Calculated properties

r²SCAN+SOC run on Ba2GeS4 (space group #11), positive charge carriers (holes) finished: Seebeck coefficient S at T = 600 K and doping concentration 1e+18 cm⁻³ = 650 μV/K, Seebeck coefficient S at T = 600 K and doping concentration 1e+19 cm⁻³ = 452 μV/K, Seebeck coefficient S at T = 600 K and doping concentration 1e+20 cm⁻³ = 257 μV/K, Seebeck coefficient S at T = 600 K and doping concentration 1e+21 cm⁻³ = 83 μV/K
HSE06+SOC run on Ga3AgAs2Se2 (space group #115), positive charge carriers (holes) finished: Seebeck coefficient S at T = 600 K and doping concentration 1e+18 cm⁻³ = 598 μV/K, Seebeck coefficient S at T = 600 K and doping concentration 1e+19 cm⁻³ = 403 μV/K, Seebeck coefficient S at T = 600 K and doping concentration 1e+20 cm⁻³ = 227 μV/K, Seebeck coefficient S at T = 600 K and doping concentration 1e+21 cm⁻³ = 90 μV/K